Computed values

Task: estimate the PBEsol result for Zn5InGe (P4/mmm).
Answer: heat of formation 0.14 eV atom⁻¹

Task: estimate the LDA result for monoclinic Cu₂HgGeS₂Te₂ (C2).
Answer: computed band-gap energy 0.00 eV

Q: What does MACE-MPA-0 (machine-learned potential) give for monoclinic CoAgInSe₃ (Cm) (remark: not the ground state)?
A: The polycrystalline shear modulus in the Voigt-Reuss-Hill approximation is 12.09 GPa, the Hill Young's modulus EH is 33.08 GPa, the Hill-averaged Poisson ratio is 0.367, the vL (polycrystal) is 3.215 km s⁻¹, the polycrystalline shear wave velocity is 1.472 km s⁻¹ and the Debye temperature derived from elastic moduli is 167.3 K.

Task: estimate the PBEsol result for tetragonal BaCu₂As₂ (P4/nmm).
Answer: atomic volume 19.1 Å³/atom

Task: estimate the r2SCANh+SOC result for orthorhombic Sr₃AsP (Pmmn).
Answer: computed band-gap energy 1.73 eV

Task: estimate the SevenNet-l3i5+D3(BJ) (machine-learned potential) result for cubic Ba₂LuAsO₆ (Fm3̄m).
Answer: polycrystalline shear modulus in the Voigt-Reuss-Hill approximation 92.03 GPa, Hill Young's modulus EH 228.4 GPa, Hill-averaged Poisson ratio 0.241, vL (polycrystal) 5.938 km s⁻¹, polycrystalline shear wave velocity 3.469 km s⁻¹ and Debye temperature derived from elastic moduli 481.4 K

Q: What does HSE06 give for tetragonal LuCu₂GaS₄ (I4̄)?
A: The heat of formation is -1.05 eV atom⁻¹.

Q: What does AM05 give for hexagonal CaLa₃ (P6̄m2) (remark: doubtful)?
A: The Fermi-surface average of vF is 1.929 10⁵ m/s.

Experimentally, unstrained GaAs0.5Sb0.5 (alloy, F-43m) has a band gap of 0.81 eV.
Task: estimate the r2SCAN+D3(BJ) result for trigonal ordered GaAs₀.₅Sb₀.₅ (P3m1) (+2.4% strain along [112̄0], no Poisson relaxation).
Answer: computed band-gap energy 0.00 eV

Q: What does MACE-MPA-0 (machine-learned potential) give for trigonal HgZn₃STe₃ (P3m1) (+0.8% equibiaxial strain in (101̄0))?
A: The frequency of the lowest Γ-point optical mode (negative values denote imaginary frequencies) is 25.11 1/cm.

Q: What does HSE06 give for monoclinic BeAlSiPN₂ (Cc) (remark: doubtful: it includes the strain energy of another functional's geometry)?
A: The heat of formation is -0.85 eV atom⁻¹.

Q: What does HSE06 give for trigonal KCu₃SSe (P3m1)?
A: The frequency of the lowest Γ-point optical mode (negative values denote imaginary frequencies) is 65.93 1/cm.